{"formula": "undercoordinated As with two Ga neighbours and one As neighbour near the Al₂O₃/GaAs(001) interface with an As-terminated GaAs", "case": "1.6 Å into the GaAs from interface 2, the lower As-terminated (001) face of GaAs against Al2O3, total charge 0, reaction: As-H + H′2 → As-H′ + HH′", "xc": "RPBE", "remark": "one path at one site in one model; an end point may not be fully relaxed; more than one step, with one saddle converged; the path dips below its end; not checked against measurements", "activation energy of the reverse reaction [eV]": 0.63}
{"formula": "a Si dangling bond (backed by one Ge, one O and one Si) near the interface of SiO2 on Si0.5Ge0.5(001) strained to Si", "case": "0.7 Å into the Si0.5Ge0.5 from interface 2, total charge 0, reaction: Si• + H2O → Si-OH + H", "xc": "HISS", "remark": "one path at one site in one model; the bonds that change differ from those named; the released atom ends up bonded, not free; only one step of a longer route, starting from an intermediate; not checked against measurements", "activation energy of the reverse reaction [eV]": 0.88}
{"formula": "regular O atom near the interface of SiO2 on Si0.75Ge0.25(001) strained to Si", "case": "0.5 Å into the amorphous SiO2 from interface 1, total charge +1, reaction: H in a bond of the channel → H on the interface's O", "xc": "r²SCAN", "remark": "one path at one site in one model; not checked against measurements", "activation energy of the reverse reaction [eV]": 1.25}
{"formula": "OH-covered bixbyite In₂O₃(111), bridging OH site density 3.4 per nm²", "case": "reaction OH* + EtSH → SEt* + H2O (surface group's replacement), 1.78 nm² cell", "xc": "ωB97M-V//r2SCAN+rVV10", "remark": "not checked against measurements; a barrierless path may exist; a higher saddle may lie on the way; the saddle covers only a later part of the step; the saddle covers only part of the step", "backward barrier from the adsorbed products [eV]": 0.45}
{"formula": "otherwise bare In₀.₂₅Ga₀.₇₅N(101̄0)", "case": "reaction Mg(C5H5)2(g) + NH2* → NH(MgC5H5)* + C5H6(g) (exchange with a surface group; the two bonds swap partners) at a surface Ga atom, a neighbouring N bears H, 1.39 nm² cell", "xc": "ωB97M-V//r2SCAN+rVV10", "remark": "not checked against measurements; a higher saddle may lie on the way; a lower path may exist; crowded by its periodic images; one random arrangement of the alloy; the saddle covers only a later part of the step; the saddle covers only part of the step", "backward barrier from the adsorbed products [eV]": 0.52}
{"formula": "α-cristobalite SiO2(101) with 4.9 single silanols per nm²", "case": "etch step (*O)2(*S)SiF + HF(g) + NH3(g) → (*O)(*S)SiF2 + *OH + NH3(g) (HF breaking the Si-O back bond, with NH3 as the proton's relay; S in place of one of the site's O neighbours), 1.63 nm² cell", "xc": "RPBE//r2SCAN+rVV10", "remark": "r2SCAN+rVV10 missed its lab check on barriers; a higher saddle may lie on the way; the product is barely a minimum; the saddle covers only a later part of the step; the saddle covers only part of the step", "backward barrier from the adsorbed product state [eV]": 0.06}
{"formula": "clean InP(110)", "case": "reaction In(CH3)3(g) → In(CH3)2* + CH3* (dissociative adsorption; In(CH3)2 goes to the P atom and CH3 to the In atom) at two top atoms that face each other across a trough (bare In and bare P), 1.47 nm² cell", "xc": "r2SCAN+rVV10", "remark": "this method missed its lab check on barriers; a barrierless path may exist; a higher saddle may lie on the way; a lower path may exist; the saddle covers only a later part of the step; the saddle covers only part of the step; the saddle may be that of another motion", "reverse barrier height [eV]": 0.07}
{"formula": "clean InAs(111)B-2×2", "case": "reaction Sb(CH3)3(g) → Sb(CH3)2* + CH3* (dissociative adsorption) at two atoms of one trimer (bare As and bare As), 1.92 nm² cell", "xc": "RPBE//r2SCAN+rVV10", "remark": "r2SCAN+rVV10 missed its lab check on barriers; other bonds change too", "reverse reaction barrier [eV]": 1.59}
{"formula": "threefold-coordinated Si atom bonded to two Si and one O, close to the HfSiO₄/Si(001) interface", "case": "0.7 Å into the Si from interface 1, the upper (001) face of Si against HfSiO4, total charge 0, reaction: Si-H + H′2 → Si-H′ + HH′", "xc": "RPBE", "remark": "one path at one site in one model; the products have a lower arrangement; the same calculation in HSE06 missed its lab check", "activation energy of the reverse reaction [eV]": 1.82, "reaction energy ΔEr (EFS − EIS) [eV]": 0.21}
{"formula": "WO₃(001) (monoclinic phase, bare surface)", "case": "ligand transfer O* + Hacac → O-H* + acac*, which hands acac to a top W atom (originally bonded to 5 O), 1.08 nm² cell", "xc": "HSE06-D3(BJ)//r2SCAN+rVV10", "remark": "not checked against measurements; a higher saddle may lie on the way; a lower path may exist; its electronic state is in doubt; other bonds change too; the saddle covers only part of the step; the saddle may be that of another motion", "Ea,rev [eV]": 0.15}
{"formula": "GaN(0001) with three Cl for every four top Ga atoms", "case": "etch step *GaCl2 + *N + HF(g) + HF(g) → *GaCl2-F + *N-H + HF(g), where F is shared with Ga and Ga (HF splitting its H-F bond over GaCl2 and N, with a second HF as the proton's relay), 1.05 nm² cell", "xc": "ωB97M-V//r2SCAN+rVV10", "remark": "not checked against measurements; a higher saddle may lie on the way; other bonds change too; the polar slab has an unscreened field; the product isn't quite the equation's; the saddle covers only a later part of the step; the saddle covers only part of the step", "reverse activation energy from an intermediate [eV]": 0.84}
{"formula": "near-interface Si dangling-bond defect backed by one Si and two O in SiO₂ on Si(111)", "case": "1.4 Å into the amorphous SiO2 from interface 1, total charge +1, reaction: Si-H + H in a bond of the channel → bare Si + H2", "xc": "HSE", "remark": "one path at one site in one model; this method missed its lab check", "activation energy of the reverse reaction [eV]": 1.09}
{"formula": "hydroxylated α-Al₂O₃(0001) (15.3 bridging OH nm⁻²)", "case": "reaction O-H* + O-Ge(OH)3* → (O)2Ge(OH)2* + H2O (condensation; following O-H* + GeCl4 → O-GeCl3* + HCl and then O-GeCl3* + H2O → O-GeCl2(OH)* + HCl and then O-GeCl2(OH)* + H2O → O-GeCl(OH)2* + HCl and then O-GeCl(OH)2* + H2O → O-Ge(OH)3* + HCl; the grafted Ge is bonded to one O and two OH of the surface), 1.37 nm² cell", "xc": "RPBE//r2SCAN+rVV10", "remark": "not checked against measurements", "backward activation energy from the adsorbed product complex [eV]": 0.73}
{"formula": "HfF4(100)", "case": "ligand transfer F* + AlCl(CH3)2 → CH3* + AlFCl(CH3), which hands CH3 to a top Hf atom (originally bonded to 6 F; already with 2 CH3 in place of as many F), 1.52 nm² cell", "xc": "RPBE//r2SCAN+rVV10", "remark": "r2SCAN+rVV10 missed its lab check on barriers; a lower path may exist; other bonds change too; the barrier may be largely the molecule's release from another site", "backward barrier from the adsorbed product state [eV]": 1.13}
{"formula": "otherwise clean Si(001)-2×1, strained by +3.0% in its plane", "case": "reaction SiH3* → SiH2* + H* (decomposition of an adsorbed fragment; the group's H moves to a surface Si atom that is two bonds from its site) at the two atoms of one dimer (Si-SiH3 and Si-H), 2.51 nm² cell", "xc": "RPBE//r2SCAN+rVV10", "remark": "r2SCAN+rVV10 missed its lab check on barriers; a bare dimer is flat rather than buckled in some state; a spin crossing wasn't calculated; its electronic state is in doubt; on this stretched face a flat dimer may be lower", "reverse reaction barrier [eV]": 0.41}
{"formula": "dimerized Si₀.₅Ge₀.₅(100)-(2×1) with all dimer atoms singly capped by hydrogen", "case": "etch step (*Si)GeF3 + HF(g) → *SiH + GeF4(g) (HF breaking the last Ge-Si back bond; once the site has reacted with 2 HF), at the Ge that starts bonded to F at 1.73, F at 1.75, F at 1.75 and Si at 2.39 Å, whose 2.39 Å bond breaks, 1.22 nm² cell", "xc": "HSE06-D3(BJ)//r2SCAN+rVV10 with a CCSD(T) cluster correction", "remark": "r2SCAN+rVV10 missed its lab check on barriers; may include the relief of strain in an etched pit; one random arrangement of the alloy", "backward barrier from the surface-bound products [eV]": 2.35}